{"formula": "BaCuSn2", "sg": "Cmcm", "case": "axes c < a < b", "xc": "r²SCAN", "length of lattice vector a [Å]": 4.833, "b lattice parameter [Å]": 19.461, "c [Å]": 4.660}
{"formula": "wurtzite AlN with Sc on 33.3% of the cation sites, with the dopants filling whole columns along c", "case": "stress-free, Al32Sc16N48 cell", "xc": "DFT-LDA", "unit-cell dimension a [Å]": 3.241, "lattice parameter c [Å]": 4.940}
{"formula": "wurtzite AlN with 25% Be and 25% Ge on the cation sublattice", "case": "zero external stress, random alloy modelled by one Al24Be12Ge12N48 SQS", "xc": "DFT-LDA", "remark": "not checked against measurements", "unit-cell dimension a [Å]": 3.024, "lattice parameter c [Å]": 4.886}
{"formula": "wurtzite Al0.75Sc0.25N alloyed with Y at 4.17% of the cation sites", "case": "zero external stress, random alloy modelled by one Al34Sc12Y2N48 SQS", "xc": "GGA-PBEsol", "remark": "not checked against measurements", "unit-cell dimension a [Å]": 3.255, "lattice parameter c [Å]": 5.012}